First-principles data

With PBEsol ΔSCF on r²SCAN geometries, we obtain for Sr on Zr's site next to Ta on Zr's site in monoclinic ZrO2 (P21/c) (charge -1, atom: Sr with 7 O at 2.29 to 2.47 Å, part of the defect) (remark: such values missed their lab check, which had only other elements) a core-level Sr 3d binding-energy shift (relative to Sr on Zr's site at charge -2) of 0.27 eV.
With HSE06 ΔSCF on r²SCAN geometries, we obtain for a platinum substitutional on titanium in tetragonal strontium titanate (charge 0, atom: Sr with 12 O at 2.65 to 2.88 Å and 1 Pt at 3.38 Å, 3.4 Å from the defect) (remark: such values missed their lab check, which had only other elements) a core-level Sr 3d binding-energy shift (relative to the perfect crystal) of 0.08 eV.
Calculations on a pair made of a silicon substitutional on lanthanum and a strontium substitutional on lanthanum in A-lanthanum oxide (charge 0, atom: Sr with 7 O at 2.41 to 2.90 Å, part of the defect) with PBEsol ΔSCF on r²SCAN geometries (remark: such values missed their lab check, which had only other elements) yield a core-level Sr 3d binding-energy shift (relative to Sr on La's site at charge -1) of 0.22 eV.